Calculated properties

| compound | case | functional | remark | energy of the initial state relative to the neutral dangling bond alone and NH3 in the gas [eV] | energy of the transition state relative to the neutral dangling bond alone and NH3 in the gas [eV] | energy of the final state relative to the neutral dangling bond alone and NH3 in the gas [eV] |
|---|---|---|---|---|---|---|
| a Si dangling bond (backed by two C and one N) near the interface of nitrided SiO2 on 4H-SiC(11-20) | 0.6 Å into the 4H-SiC from interface 2, total charge 0, reaction: Si• + NH3 → Si-NH2 + H | LC-ωPBE | one path at one site in one model; the bonds that change differ from those named; an end point may not be fully relaxed; not checked against measurements | -0.31 | 1.35 | 0.65 |